DFT results

r2SCAN, from the Fermi surface predicts that Sn₄SbTe₂ (space group R-3m, No. 166) has a mean plasma frequency of 1.52 eV. r2SCAN, from the Fermi surface gives MnFeCo2 (space group P4/mmm) a mean plasma frequency of 4.44 eV. r2SCAN, from the Fermi surface gives Mn₃Ir₅ (space group Cmmm, No. 65) a mean plasma frequency of 4.69 eV. r2SCAN, from the Fermi surface gives VMn₃Co₄ (space group Im-3m, No. 229) a mean plasma frequency of 3.26 eV. r2SCAN, from the Fermi surface predicts that NbAl (space group Cmmm, No. 65) has a mean plasma frequency of 5.48 eV. r2SCAN, from the Fermi surface predicts that TiNi₁₂Si₃ (space group Im-3m, No. 229) has a mean plasma frequency of 2.41 eV. r2SCAN, from the Fermi surface gives NbO-type WN a mean plasma frequency of 5.46 eV. r2SCAN, from the Fermi surface gives LaNi₂Si₂ (space group I4/mmm, No. 139) a mean plasma frequency of 4.61 eV. r2SCAN, from the Fermi surface predicts that ScFeCo (space group Imma) has a mean plasma frequency of 3.86 eV. r2SCAN, from the Fermi surface gives Fe₃Al₄ (space group C2/m, No. 12) a mean plasma frequency of 1.57 eV. r2SCAN, from the Fermi surface gives LaNi₂Ir₃ (space group P6/mmm, No. 191) a mean plasma frequency of 4.65 eV. r2SCAN, from the Fermi surface gives B2 RhAl (space group Pm-3m, No. 221) a mean plasma frequency of 5.06 eV.